ordered MgTe0.5Se0.5 (P-4m2), iodine atom occupying a tellurium lattice site, sublattice concentration 1/8 by GGA-PBEsol (remark: doubtful: it includes the strain energy of another functional's geometry) → substitution energy 0.9 eV
(10-10) epsilon-TaN surface (P-62m), 7.5 Å slab by GGA-PBEsol → mean distance to the nearest neighbour 2.076 Å, distance between the film's outermost nuclei 5.594 Å, shortest distance between two atoms 2.044 Å
Hf3GeO8 (C2/m) by LDA → formation energy -3.4 eV per atom
RhPt2 (P-3m1), neutral vacancy on the platinum sublattice, +1.5% equibiaxial strain in (0001) ∥ cubic {111}, supercell size: 27 atoms by GGA-PBE → density of states within about 0.4 eV of the Fermi level 1.605 states/eV per atom
SeS3 (Im-3m) by AM05 → volume 18 Å³ per atom
Sr2MgH6 (P-3m1), neutral vacancy on the strontium sublattice, 27-atom simulation cell by GGA-PBEsol → mean outward shift of the defect site's first shell of neighbours 0.213 Å, largest shift of a host atom 0.318 Å
ordered In0.5Ga0.5Se, neutral vacancy on the selenium sublattice (next to 1 Ga and 2 In) in a sheet, 48-atom simulation cell by GGA-PBEsol (remark: doubtful) → ionization energy 5.3 eV
GeTe (Pnma), (001) surface, 6.4 Å film by GGA-PBEsol → electron affinity 4.2 eV; vs observed: GeTe (R3m): electron affinity 4.2 eV (2e+20 carriers per cm³, from Al-Al2O3-GeTe junction, tunnelling)